Simulation summary

With r2SCAN, we obtain for monoclinic Ga2O3 (biaxial ε_∥ = -1.2%, (100) plane) a min. optical phonon freq. at Γ (imag. as negative) of 109.2 1/cm, an average high-frequency dielectric constant of 3.750 and a directionally averaged long-wavelength refractive index of 1.937. Experiment gives unstrained Ga2O3 (C2/m) a refractive index of 1.93. Experiment gives unstrained Ga2O3 (β, C2/m) an electronic permittivity of 3.6.